DFT results

| Formula | Symmetry | Method | V/N [A^3/atom] |
|---|---|---|---|
| intermetallic In2NiSn | P3m1, no. 156 | SevenNet-l3i5 (machine-learned potential) | 22.2 |